1. In<sub>3</sub>GaNAs<sub>3</sub> (0 1 0) surface (Cm), 10.1 Å thick film: DFT (PBEsol) E<sub>vac</sub> − E<sub>CBM</sub> 4.54 eV
2. CdI2 (P-3m1), sheet, 4 layers: rVV10 E<sub>vac</sub> − E<sub>CBM</sub> 4.30 eV
3. Sn<sub>2</sub>PtS<sub>5</sub>Se, neutral vacant S site (VS) (site 3 of 5) in a sheet, 27-atom supercell: EV93 (remark: doubtful) E<sub>vac</sub> − E<sub>CBM</sub> 4.11 eV
4. MgAgP (F-43m), (110) surface, 4.3 Å film: r2SCAN meta-GGA E<sub>vac</sub> − E<sub>CBM</sub> 3.49 eV
5. MgCdZnSe<sub>3</sub> (10-10) surface (P6<sub>3</sub>mc), 3.6 Å thick film: DFT (PBEsol) E<sub>vac</sub> − E<sub>CBM</sub> 3.54 eV
6. CsHgFCl<sub>2</sub> (0 1 0) surface (P2<sub>1</sub>/m), 6.7 Å thick film: DFT (PBEsol) (remark: doubtful: the cells may differ in a second way, such as a distortion that only some of them made, so their differences needn't come from the stated change) E<sub>vac</sub> − E<sub>CBM</sub> 3.26 eV
7. orthorhombic KCNS (0 1 0) surface, 9.9 Å thick film: DFT (PBEsol) E<sub>vac</sub> − E<sub>CBM</sub> 1.81 eV
8. LaCuO<sub>3</sub> (1 1 0) surface (Pbcm), 7.6 Å thick film: HISS E<sub>vac</sub> − E<sub>CBM</sub> 3.05 eV
9. MoVPt<sub>2</sub>Se<sub>8</sub> (P2), freestanding sheet, 2-layer slab: r2SCAN+rVV10 E<sub>vac</sub> − E<sub>CBM</sub> 4.84 eV
10. Na<sub>2</sub>HgSnSe<sub>4</sub> (1 0 0) surface (I-4), 13.5 Å thick film: r2SCAN meta-GGA E<sub>vac</sub> − E<sub>CBM</sub> 4.12 eV
11. CdHgS<sub>2</sub> (10-10) surface (R-3m), 5.9 Å thick film: SG4 E<sub>vac</sub> − E<sub>CBM</sub> 3.96 eV
12. barium orthosilicate (0 1 0) surface (P2<sub>1</sub>/m), 8.5 Å thick film: HSE06 hybrid DFT E<sub>vac</sub> − E<sub>CBM</sub> 1.58 eV
13. SnGe<sub>2</sub>Se<sub>2</sub>Te (0 1 0) surface (Cmc2<sub>1</sub>), 9.1 Å thick film: r2SCAN meta-GGA E<sub>vac</sub> − E<sub>CBM</sub> 3.76 eV
14. Rb2YScS4, (11-20) film, about 8 Å thick, with K for the outermost Rb: HSE06 hybrid DFT E<sub>vac</sub> − E<sub>CBM</sub> 1.92 eV
15. KZnP, slab cut parallel to the (11-20) plane, around 10 Å in thickness, indices relative to the ordered structure's axes, outermost K exchanged for Rb: r2SCAN meta-GGA E<sub>vac</sub> − E<sub>CBM</sub> 2.01 eV
16. BaHOBr (0 1 0) surface (Pnma), 10.8 Å thick film: HSEsol+SOC E<sub>vac</sub> − E<sub>CBM</sub> 1.19 eV
17. In<sub>2</sub>Po<sub>5</sub> (C2/m), freestanding sheet, 2-layer slab: HSE12 E<sub>vac</sub> − E<sub>CBM</sub> 3.75 eV
18. orthorhombic calcium zirconate (0 0 1) surface, 11.1 Å thick film: r2SCAN meta-GGA E<sub>vac</sub> − E<sub>CBM</sub> 1.71 eV
19. YHOSe (P21/m), (100) surface, 20.6 Å film: DFT (PBEsol) E<sub>vac</sub> − E<sub>CBM</sub> 3.12 eV
20. ZrSe<sub>2</sub>I<sub>2</sub>, Hf incorporated on the Zr sublattice (HfZr) in a sheet, x_Hf = 16.7%: TASK E<sub>vac</sub> − E<sub>CBM</sub> 4.06 eV
21. CsTiSeS2 (P-1), (100) surface, 10.8 Å film: GAM E<sub>vac</sub> − E<sub>CBM</sub> 3.85 eV
22. Lu<sub>2</sub>S<sub>2</sub>Te (0 1 0) surface (Immm), 13.1 Å thick film: DFT-LDA E<sub>vac</sub> − E<sub>CBM</sub> 3.91 eV
23. Ruddlesden-Popper barium orthostannate (1 0 0) surface, 8.3 Å thick film: HSE12 E<sub>vac</sub> − E<sub>CBM</sub> 1.29 eV
24. HgTeSe<sub>2</sub> (C2/m), freestanding sheet, 3-layer slab: rVV10 E<sub>vac</sub> − E<sub>CBM</sub> 4.66 eV
25. Sc<sub>2</sub>CrH<sub>6</sub> (1 1 1) surface (Fm-3m), 15.0 Å thick film: HISS E<sub>vac</sub> − E<sub>CBM</sub> 1.80 eV
26. InGaS<sub>2</sub>Se (Cmc2<sub>1</sub>), freestanding sheet, 2-layer slab: r2SCAN+D3(BJ) E<sub>vac</sub> − E<sub>CBM</sub> 4.52 eV
27. CaZnAs (0 1 0) surface (C2/m), 8.4 Å thick film: DFT (PBEsol) E<sub>vac</sub> − E<sub>CBM</sub> 2.89 eV
28. ZrRhAs (1 1 0) surface (F-43m), 4.3 Å thick film: HSE06 hybrid DFT E<sub>vac</sub> − E<sub>CBM</sub> 3.23 eV
29. Si2GeSn (Ama2), (100) surface, 8.0 Å film, hydrogen-capped: DFT-LDA E<sub>vac</sub> − E<sub>CBM</sub> 3.49 eV
30. tetragonal calcium tungstate (1 0 1) surface, 9.5 Å thick film: DFT (PBEsol) E<sub>vac</sub> − E<sub>CBM</sub> 1.84 eV
31. Mg<sub>2</sub>AgAlS<sub>4</sub> (1 0 0) surface (I-42m), 14.2 Å thick film: r2SCAN+rVV10 E<sub>vac</sub> − E<sub>CBM</sub> 4.55 eV
32. Ba<sub>2</sub>HfSe<sub>4</sub> (1 0 0) surface (I4/mmm), 10.2 Å thick film: r2SCAN meta-GGA E<sub>vac</sub> − E<sub>CBM</sub> 3.16 eV